compound  system  method  remark  result
amorphous mixed oxide of indium, gallium and zinc in the atomic proportions 3:2:1  O atom (bonded to 4 In at 2.05 to 2.39 Å), undefected host, quenched structure no. 7  LAK on r2SCAN geometries  such values missed their lab check; a learned potential made the glass  ¹⁷O quadrupole coupling C_Q (eQV_zz/h) -2.61 MHz
amorphous mixed oxide of indium, gallium and zinc in the atomic proportions 2:1:1  O atom (bonded to 2 In and 1 Ga; 3.08 Å from the defect) at interstitial H (charge -1; as H on metal; nearest metals In at 1.8 Å, Ga at 1.9 Å, Ga at 2.7 Å, Ga at 3.2 Å and In at 3.2 Å)  HSE06 on r2SCAN geometries  such values missed their lab check; a learned potential made the glass; the structure isn't a minimum in HSE06; usually not the lowest form at this charge; includes a lasting rearrangement of the glass  ¹⁷O quadrupole coupling C_Q (eQV_zz/h) 5.14 MHz
a-InGaZnO4 cooled at a rate of 3 × 10¹² K/s  O atom (bonded to 1 In, 1 Ga and 1 Zn; 3.12 Å from the defect) at an O vacancy (charge +2; the missing O was bonded to 2 Ga and 2 Zn; nearest metals Ga at 2.1 Å, Zn at 2.2 Å, Zn at 2.3 Å, Ga at 2.4 Å and In at 3.4 Å)  HSE06 on r2SCAN geometries  such values missed their lab check; a learned potential made the glass  ¹⁷O quadrupole coupling C_Q (eQV_zz/h) 5.09 MHz
amorphous Ga-Zn mixed oxide with a molar Ga-to-Zn ratio of 2:1  O atom (bonded to 2 Ga and 1 Zn at 1.81 to 2.45 Å), undefected host, quenched structure no. 6  LAK on r2SCAN geometries  such values missed their lab check; a learned potential made the glass  ¹⁷O quadrupole coupling C_Q (eQV_zz/h) 4.10 MHz
amorphous mixed oxide of indium, gallium and zinc in the atomic proportions 1:1:4  O atom (bonded to 1 Ga and 3 Zn; 2.54 Å from the defect) at interstitial H (charge -1; as H on metal; nearest metals Zn at 1.6 Å, Zn at 1.8 Å, Zn at 2.7 Å, Zn at 3.0 Å and Ga at 3.1 Å)  LAK on r2SCAN geometries  such values missed their lab check; a learned potential made the glass; usually not the lowest form at this charge  ¹⁷O quadrupole coupling C_Q (eQV_zz/h) -2.69 MHz
amorphous mixed oxide of indium, gallium and zinc in the atomic proportions 10:1:1  O atom (bonded to 3 In and 1 Ga; 2.51 Å from the defect) at an O vacancy with one H 2.5 Å away (charge -1; as H on metal; the missing O was bonded to 2 In and 1 Ga; the metals nearest to the vacant site are In at 1.4 Å, Ga at 1.6 Å, In at 2.2 Å, In at 3.2 Å and In at 3.5 Å)  LAK on r2SCAN geometries  such values missed their lab check; a learned potential made the glass; metals trap two of the electrons, and in HSE06 such forms are almost never as stable as charge +1; the sign means little, as η is near 1  ¹⁷O quadrupole coupling C_Q (eQV_zz/h) -2.51 MHz
amorphous Ga-Zn mixed oxide with a molar Ga-to-Zn ratio of 1:5  O atom (bonded to 4 Zn; 3.24 Å from the defect) at an O vacancy holding two H (charge 0; as two H on metals; the missing O was bonded to 4 Zn; nearest metals Zn at 1.6 Å, Zn at 2.1 Å, Zn at 2.1 Å, Zn at 2.7 Å and Zn at 3.5 Å)  r2SCAN  such values missed their lab check; a learned potential made the glass; includes a lasting rearrangement of the glass  ¹⁷O quadrupole coupling C_Q (eQV_zz/h) 1.03 MHz; asymmetry ηQ of the quadrupole coupling tensor 0.74
amorphous mixed oxide of indium, gallium and zinc in the atomic proportions 3:1:1  O atom (bonded to 3 In and 1 Ga; 3.93 Å from the defect) at an O vacancy with one H 4.0 Å away (charge -1; as H on metal; the missing O was bonded to 2 In and 2 Zn; the metals nearest to the vacant site are Ga at 1.6 Å, In at 1.6 Å, Zn at 2.1 Å, Ga at 3.2 Å and Zn at 3.4 Å)  LAK on r2SCAN geometries  such values missed their lab check; a learned potential made the glass; it may ionize in a larger cell; metals trap two of the electrons, and in HSE06 such forms are almost never as stable as charge +1  ¹⁷O quadrupole coupling C_Q (eQV_zz/h) 1.49 MHz
amorphous In-Ga-Zn oxide (In:Ga:Zn = 1:1:2)  O atom (bonded to 2 Ga and 1 Zn; 3.14 Å from the defect) at an O vacancy (charge 0; the missing O was bonded to 1 In and 2 Zn; nearest metals Zn at 1.6 Å, Zn at 1.6 Å, In at 2.1 Å, Zn at 2.8 Å and In at 3.0 Å)  r2SCAN  such values missed their lab check; a learned potential made the glass  ¹⁷O quadrupole coupling C_Q (eQV_zz/h) 6.00 MHz; asymmetry ηQ of the quadrupole coupling tensor 0.28
amorphous In-Ga mixed oxide with a molar In-to-Ga ratio of 2:1  O atom (bonded to 3 In; 3.92 Å from the defect) at an O vacancy holding one H (charge +1; as H on metal; the missing O was bonded to 2 In and 1 Ga; nearest metals Ga at 1.9 Å, In at 2.3 Å, In at 2.6 Å, In at 3.2 Å and In at 3.4 Å)  HSE06 on r2SCAN geometries  such values missed their lab check; a learned potential made the glass  ¹⁷O quadrupole coupling C_Q (eQV_zz/h) 6.07 MHz
amorphous mixed oxide of indium, gallium and zinc in the atomic proportions 2:3:1  O atom (bonded to 2 In and 1 Zn; 2.43 Å from the defect) at an O vacancy holding two H (charge +2; as one H on metal and a hydroxyl; the missing O was bonded to 2 In and 1 Ga; nearest metals Ga at 1.8 Å, In at 2.1 Å, In at 2.5 Å, Ga at 2.9 Å and Zn at 3.1 Å)  HSE06 on r2SCAN geometries  such values missed their lab check; a learned potential made the glass  ¹⁷O quadrupole coupling C_Q (eQV_zz/h) 5.76 MHz
amorphous In-Ga-Zn oxide (In:Ga:Zn = 1:4:1)  O atom (bonded to 1 In and 2 Ga; 2.89 Å from the defect) at interstitial H (charge -1; as H on metal; nearest metals Ga at 1.6 Å, Zn at 1.8 Å, Ga at 2.8 Å, Ga at 2.9 Å and Ga at 3.0 Å)  LAK on r2SCAN geometries  such values missed their lab check; a learned potential made the glass; usually not the lowest form at this charge  ¹⁷O quadrupole coupling C_Q (eQV_zz/h) 5.33 MHz
amorphous mixed oxide of indium, gallium and zinc in the atomic proportions 1:2:1  O atom (bonded to 1 In, 1 Ga and 1 Zn; 3.44 Å from the defect) at an O vacancy with one H 3.5 Å away (charge -1; as H on metal; the missing O was bonded to 1 In and 2 Ga; the metals nearest to the vacant site are In at 1.5 Å, Ga at 1.7 Å, In at 2.6 Å, Ga at 2.9 Å and Ga at 3.2 Å)  r2SCAN  such values missed their lab check; a learned potential made the glass; metals trap two of the electrons, and in HSE06 such forms are almost never as stable as charge +1  ¹⁷O quadrupole coupling C_Q (eQV_zz/h) 4.91 MHz; asymmetry ηQ of the quadrupole coupling tensor 0.75
amorphous In-Zn oxide (In:Zn = 2:1)  O atom (bonded to 2 In and 2 Zn; 3.80 Å from the defect) at interstitial H (charge -1; as H on metal; nearest metals In at 1.8 Å, In at 1.9 Å, Zn at 2.9 Å, In at 3.0 Å and In at 3.2 Å)  r2SCAN  such values missed their lab check; a learned potential made the glass; usually not the lowest form at this charge  ¹⁷O quadrupole coupling C_Q (eQV_zz/h) -2.38 MHz; asymmetry ηQ of the quadrupole coupling tensor 0.84
amorphous In-Zn oxide (In:Zn = 1:3)  O atom (bonded to 4 Zn; 3.18 Å from the defect) at an O vacancy (charge +2; the missing O was bonded to 1 In and 2 Zn; nearest metals Zn at 2.2 Å, In at 2.2 Å, Zn at 2.2 Å, Zn at 2.5 Å and Zn at 2.8 Å)  r2SCAN  such values missed their lab check; a learned potential made the glass  ¹⁷O quadrupole coupling C_Q (eQV_zz/h) -1.52 MHz; asymmetry ηQ of the quadrupole coupling tensor 0.52
Ga2O3 in the amorphous phase  O atom (bonded to 3 Ga at 1.86 to 1.90 Å) (the higher in coupling of 2 such), undefected host, quenched structure no. 8  r2SCAN with semicore states  such values missed their lab check; a learned potential made the glass  ¹⁷O quadrupole coupling C_Q (eQV_zz/h) 6.00 MHz